Formula  Symmetry  Case  Theory  Mean E_surf [J m⁻²]  Mean surface stress (f_xx + f_yy)/2 (tension positive) [N/m]
Sr2Ir5B4  Fmmm  (111) surface, ending in Ir over Sr and, on the other side, ending in Sr over B  r2SCAN meta-GGA  1.92  1.8
Sc3IrZn3Ge2  P-62m  (11-20) surface, ending in Zn over 2 Sc and, on the other side, ending in 2 Zn over IrGe2  r2SCAN meta-GGA  1.42  0.7